When Cd4SnGeSi2N8 (space group P1) (with the lattice vectors of Zn4SnGeSi2N8) is calculated with HSE06@PBE, the computed electronic band gap is 3.0 eV.
When 8H-silicon carbide is calculated with RPBE, the computed electronic band gap is 1.8 eV. In the lab, SiC (P63mc) shows a band gap of 2.86 eV (8H, indirect, exciton gap).
We ran PBEsol on Ag3AuCu2Sn2 (space group Amm2) (at a pressure of 15 GPa) and found that its computed electronic band gap is 0.0 eV.
We ran HSE06@PBE on Al2Hf2O7 (space group C2/m) and found that its computed electronic band gap is 5.4 eV.